A Zn atom (neighbours O at 1.87, 2.00 and 2.12 Å; H at 1.64 Å; nearest metal Ga at 2.95 Å; 1.64 Å from the defect) at interstitial H (charge -1; as H on metal; nearest metals Zn at 1.6 Å, In at 2.1 Å, Ga at 2.3 Å, Ga at 2.9 Å and Ga at 3.0 Å) in a-InGaZnO4 (cooling rate 270 K/ps) was studied in r²SCAN (remark: such values missed their lab check; a learned potential made the glass; usually not the lowest form at this charge), where its ⁶⁷Zn C_Q equals 25.3 MHz and its quadrupole asymmetry parameter η equals 0.67.